Computed values

compound & case & theory & remark & energy relative to the start at s = 0.08 Å [meV per 4-atom cell] & energy relative to the start at s = 0.17 Å [meV per 4-atom cell] & energy relative to the start at s = 0.25 Å [meV per 4-atom cell] & energy relative to the start at s = 0.34 Å [meV per 4-atom cell] & energy relative to the start at s = 0.44 Å [meV per 4-atom cell] \\
\hline
an SnS-type monolayer of SnTe & at +4% strain along the armchair axis with the other axis held, uniform polarization reversal at fixed lattice, s is the path length over all atoms & r2SCAN+rVV10 & not checked against measurements & 7.7 & 26.1 & 44.2 & 58.1 & 61.9 \\